According to CCSD(T)//ωB97X-D3(BJ), the gas-phase dissociative ionization e⁻ + SbH(NEtMe)2 → Sb(NEtMe)2 + H⁺ + 2 e⁻ (remark: not checked against measurements) has a 0 K thermochemical limit for the reaction of 16.34 eV.

At the PBE0-D3(BJ)//ωB97X-D3(BJ) level, the gas-phase ion-pair formation e⁻ + P(NH2)(NHtBu)2 → P(NH2)(NHtBu)⁻ + NHtBu⁺ (rearranged) + e⁻ (remark: not checked against measurements) shows a 0 K thermochemical limit for the reaction of 7.66 eV.

According to PBE0-D3(BJ)//ωB97X-D3(BJ), the gas-phase dissociative ionization e⁻ + GaMe(SMe) → GaMe + SMe⁺ (rearranged) + 2 e⁻ (remark: not checked against measurements) has a 0 K thermochemical limit for the reaction of 9.90 eV.

At the PBE0-D3(BJ)//ωB97X-D3(BJ) level, the gas-phase dissociative ionization e⁻ + SeCl(OSiMe3) → SeCl⁺ + OSiMe3 + 2 e⁻ (remark: not checked against measurements) shows a 0 K thermochemical limit for the reaction of 12.04 eV.

According to CCSD(T)//ωB97X-D3(BJ), gas-phase dissociative attachment (e + LaCl3(CO) → CO + LaCl3⁻) (remark: not checked against measurements) has a 0 K thermochemical limit for the reaction of -1.02 eV.

At the CCSD(T)//ωB97X-D3(BJ) level, the gas-phase ion-pair formation e⁻ + RuCpH(CO) → RuCpH⁻ + CO⁺ + e⁻ (remark: not checked against measurements; some of this molecule's thresholds have a large triples correction; a ground state's spin is unsure) shows a 0 K thermochemical limit for the reaction of 15.57 eV.

According to CCSD(T)//ωB97X-D3(BJ), the gas-phase dissociative ionization e⁻ + TeMePh → TePh + CH3⁺ + 2 e⁻ (remark: not checked against measurements) has a 0 K thermochemical limit for the reaction of 11.96 eV.

At the PBE0-D3(BJ)//ωB97X-D3(BJ) level, the formation of the Sc(OAc)2⁺/OAc⁻ ion pair in electron collisions with free Sc(OAc)3 molecules (remark: not checked against measurements) shows a 0 K thermochemical limit for the reaction of 8.05 eV.

According to r2SCAN-D4//ωB97X-D3(BJ), the gas-phase ion-pair formation e⁻ + NbCl4(NEtMe) → NbCl3(NEtMe)⁺ + Cl⁻ + e⁻ (remark: not checked against measurements) has a 0 K thermochemical limit for the reaction of 6.42 eV.

At the PBE0-D3(BJ)//ωB97X-D3(BJ) level, the electron-induced heterolytic dissociation Cr(C2H4)(CO)5 → Cr(C2H4)(CO)4⁻ + CO⁺ in the gas phase (remark: not checked against measurements) shows a 0 K thermochemical limit for the reaction of 13.81 eV.

According to r2SCAN-D4//ωB97X-D3(BJ), the gas-phase dissociative ionization e⁻ + MnCp(CO)(CNMe) → MnCp(CNMe) + CO⁺ + 2 e⁻ (CNMe: methyl isocyanide) (remark: not checked against measurements; a ground state's spin is unsure) has a 0 K thermochemical limit for the reaction of 15.33 eV.

According to PBE0-D3(BJ)//ωB97X-D3(BJ), the gas-phase dissociative ionization e⁻ + CoCp(chd) → Co(chd)⁺ + Cp + 2 e⁻ (chd: 1,3-cyclohexadiene) (remark: not checked against measurements) has a 0 K thermochemical limit for the reaction of 9.81 eV.